Calculated properties

β-molybdenum disilicide [P6222], Br_Si defect, on 1 of 18 sublattice sites; GGA-PBEsol; computed energy gap between occupied and unoccupied states: 0.000 eV
monoclinic ordered Ge0.6875Si0.3125 [Cm], Sb_Ge defect (site 8 of 11), on 1 of 33 sublattice sites; HSE06 hybrid DFT; computed energy gap between occupied and unoccupied states: 0.000 eV
rhombohedral tricalcium uranate [R-3], Cu_Ca defect, on 1 of 12 sublattice sites; r2SCAN meta-GGA; computed energy gap between occupied and unoccupied states: 1.538 eV
trigonal MgZn5S5Se [P3m1], P_Se defect, on 1 of 4 sublattice sites; HSE06 hybrid DFT; computed energy gap between occupied and unoccupied states: 0.000 eV